Calculated properties

crystal & system & method & Wiberg bond index (WBI) for the Ge-H bond to the departing group & IAO charge on the central Ge atom [e] & IAO atomic charge on the departing H atom [e] & Wiberg bond index of the newly formed Ge–O bond \\
\hline
intermediate in the aqueous cleavage of the Ge-H bond of GeF3-H by F⁻ & 3 further explicit waters, etchant at 1 mol/L, associative path; at this point: adduct & ωB97M-V/SMD//B3LYP-D4 & 0.87 & 1.59 & -0.12 & 0.72 \\